Co4 Hf8 Sb3 Sn1 in No. 8; HSEsol (remark: doubtful: it includes the strain energy of another functional's geometry); ΔH<sub>mix</sub> relative to Hf<sub>2</sub>CoSn (P21/m) and Hf<sub>2</sub>CoSb (P21/m) 0.531 meV per atom